First-principles data

Formula & Symmetry & Method & Electronic DOS at the Fermi energy [per eV per atom] \\
\hline
CeCuSi & P6$_3$/mmc & DFT (r2SCAN) & 0.60 \\